Computed values

DFT-r2SCAN predicts that an isolated P impurity in SnGe2 in I41/amd has a dissolution energy of phosphorus of 0.38 eV, a solution enthalpy ΔH_sol of P at the solid solubility limit of 0.49 eV, a ΔV per P atom of 0.8 Å³ and an excess of the dissolution enthalpy at saturation over its element-referenced value of 0.11 eV.

DFT-r2SCAN gives an isolated P impurity in PtGe2 in Pnnm a dissolution energy of phosphorus of -0.31 eV, a solution enthalpy ΔH_sol of P at the solid solubility limit of 0.37 eV, a ΔV per P atom of -3.6 Å³ and an excess of the dissolution enthalpy at saturation over its element-referenced value of 0.68 eV.